At the B3LYP-D4/C-PCM level, the transition state in the aqueous oxidation of the Ge-Ge bond of GeH2(GeH3)-GeH3 (a cluster model of germanium) by Br2 (3 further explicit waters, etchant at 1 mol/L, one-step oxidation; at this point: 2 Ge-Br bonds form, Ge-Ge breaks and Br-Br breaks) shows an internuclear distance of the scissile Ge–Ge bond to the leaving group of 2.738 Å, an imag. freq. (abs. value) of 129 cm⁻¹, an incipient Ge–Br bond length of 2.813 Å and an angle between the incoming and leaving groups at the reaction center of 63 degrees.
At the B3LYP-D4/C-PCM level, the intermediate in the aqueous cleavage of the Ge-Ge bond of GeH(GeH3)2-GeH3 (a cluster model of germanium) by water (helped by NH3) (3 further explicit waters, etchant at 1 mol/L, direct path with no adduct; at this point: with the bond broken and a new group on the center) shows an internuclear distance of the scissile Ge–Ge bond to the leaving group of 4.378 Å, a Ge–O bond distance (new bond) of 1.851 Å and a new bond–leaving group bond angle of 45 degrees.
According to B3LYP-D4/C-PCM, the transition state in the aqueous oxidation of the Ge-Ge bond of GeH2(GeH3)-GeH3 (a cluster model of germanium) by H2O2 with HF (3 further explicit waters, etchant at 1 mol/L, its parts already together, one-step oxidation; at this point: 2 Ge-O bonds form, Ge-Ge breaks, O-O breaks and 2 H transfers) has an internuclear distance of the scissile Ge–Ge bond to the leaving group of 2.594 Å, an imag. freq. (abs. value) of 674 cm⁻¹, an incipient Ge–O bond length of 2.391 Å and an angle between the incoming and leaving groups at the reaction center of 58 degrees.
According to B3LYP-D4/C-PCM, the intermediate in the aqueous oxidation of the Ge-Ge bond of Ge(OH)3-GeH3 (a cluster model of germanium) by H2O2 with HF (3 further explicit waters, etchant at 1 mol/L, its parts already together, multistep oxidation; at this point: with the bond broken and nothing in its place) has an internuclear distance of the scissile Ge–Ge bond to the leaving group of 5.566 Å.
At the B3LYP-D4/C-PCM level, the third transition state in the aqueous cleavage of the Ge-Ge bond of Ge(GeH3)(OH)2-GeH3 (a cluster model of germanium) by HF2⁻ (4 further explicit waters, etchant at 1 mol/L, associative path; at this point: H transfer) shows an internuclear distance of the scissile Ge–Ge bond to the leaving group of 4.245 Å and an imag. freq. (abs. value) of 961 cm⁻¹.
At the B3LYP-D4/C-PCM level, the third intermediate in the aqueous cleavage of the Ge-Ge bond of Ge(OH)3-GeH3 (a cluster model of germanium) by water (helped by H3PO4) (3 further explicit waters, etchant at 1 mol/L, associative path; at this point: adduct) shows an internuclear distance of the scissile Ge–Ge bond to the leaving group of 2.438 Å.